PdGe15O32 [C2] was studied in r2SCANh, where its magnetic moment per atom equals 0.00 Bohr magnetons per atom.
Ba7Ca16CdBr48 [P31m] was studied in r2SCAN0, where its magnetic moment per atom equals 0.00 Bohr magnetons per atom.
Within DFT (r2SCAN), Hf3GaSi2 [Cmcm] is found to have a magnetic moment per atom of 0.00 Bohr magnetons per atom.
Within r2SCAN+U, ZnFe7Si4O16 [P21/c] is found to have a magnetic moment per atom of 0.00 Bohr magnetons per atom.
Within r2SCAN+rVV10, RbPdGa4Ge2 [P4/mmm] is found to have a magnetic moment per atom of 0.00 Bohr magnetons per atom.
RbBa23Co7O36(NO4) [Pm] was studied in r2SCAN+U (remark: the magnetic order is undecided), where its magnetic moment per atom equals 0.07 Bohr magnetons per atom.
Rb2CuNbOTe3 [P21/c] was studied in DFT (r2SCAN), where its magnetic moment per atom equals 0.00 Bohr magnetons per atom.
Within DFT (r2SCAN), MgAs [Pbca] is found to have a magnetic moment per atom of 0.00 Bohr magnetons per atom.
As measured, Fe2O3 (phase not stated) has a saturation moment per atom of 0.48 μB (saturation moment at 0 K, printed per Fe atom, ferromagnetic form). Fe2O3 [C2/m] was studied in hybrid DFT (HSE06), where its magnetic moment per atom equals 0.00 Bohr magnetons per atom.
Within DFT (r2SCAN), Na4NbAlAs4 [I222] is found to have a magnetic moment per atom of 0.00 Bohr magnetons per atom.
Within hybrid DFT (HSE06), NaBiNiTeO6 [R3] is found to have a magnetic moment per atom of 0.00 Bohr magnetons per atom.
MgAl15Hf7O36(PO4) [Pm] was studied in r2SCAN0, where its magnetic moment per atom equals 0.00 Bohr magnetons per atom.
CdAl2GeAs4 [I-42m] was studied in r2SCAN+rVV10, where its magnetic moment per atom equals 0.00 Bohr magnetons per atom.
Within r2SCAN+rVV10, Zn5Sn2Si3N10 [I-4] is found to have a magnetic moment per atom of 0.00 Bohr magnetons per atom.
ScAgSi [F-43m] was studied in r2SCAN+rVV10, where its magnetic moment per atom equals 0.00 Bohr magnetons per atom.
Within hybrid DFT (HSE06), Ca11Pd2Ge17O48 [P1] is found to have a magnetic moment per atom of 0.00 Bohr magnetons per atom.
PdAlGe2Ir2Te3 [P21/c] was studied in r2SCAN+rVV10, where its magnetic moment per atom equals 0.00 Bohr magnetons per atom.
Ti4C3N [Pm-3m] was studied in DFT (r2SCAN), where its magnetic moment per atom equals 0.00 Bohr magnetons per atom.
Within hybrid DFT (HSE06), Ni13Fe2O16 [C2/m] is found to have a magnetic moment per atom of 0.00 Bohr magnetons per atom.
TaMoFeCoSi2 [Pmn21] was studied in r2SCAN+rVV10, where its magnetic moment per atom equals 0.00 Bohr magnetons per atom.
Zn3AsTe2 [P1] was studied in r2SCAN+rVV10, where its magnetic moment per atom equals 0.00 Bohr magnetons per atom.
Mg2PtO4 [Imma] was studied in B3LYP, where its magnetic moment per atom equals 0.00 Bohr magnetons per atom.
Within DFT (r2SCAN), LuAlO3 [P63/mmc] is found to have a magnetic moment per atom of 0.00 Bohr magnetons per atom.
UMn2Si2 [I4/mmm] was studied in DFT (r2SCAN), where its magnetic moment per atom equals 0.00 Bohr magnetons per atom.